Calculated properties

crystal  symmetry  theory  bulk modulus B [GPa]
La2IrSi3  P6/mmm, hexagonal  r²SCAN+rVV10  107
Li2SiS3  Cmc21, orthorhombic  r²SCAN+rVV10  41
Ca2MnAl2GeSi2  P3m1, trigonal  r2SCAN  58
MoO(OH)  Pnma, orthorhombic  r²SCAN+U  129
Li2PbCd21Se24  R3, rhombohedral  r²SCAN+rVV10  48
LaCo5Si3  Cmcm, orthorhombic  r2SCAN  145
Na2BaNiAl20TiO35  P-1, triclinic  r2SCAN  170
Tl7MoP8O16F16  C2/m  r²SCAN+rVV10  22